PBEsol ΔSCF on r2SCAN+rVV10 geometries predicts that a surface Ru atom (bonded to 9 Ru, and to F of the adsorbate; level with the adsorbate-free surface's top heavy atom; one of 2 alike) beside intact adsorbed hexafluorobutadiene on adsorbate-free Ru (0001) facet (adsorption density 0.99 nm⁻²) (remark: its lab check passed, but had no case like this) has a core-level Ru 3d5/2 binding energy (from the Fermi level, calibrated to one measured line) of 279.71 eV and a core-level Ru 3d5/2 binding-energy shift (relative to the substrate's own line) of -0.28 eV.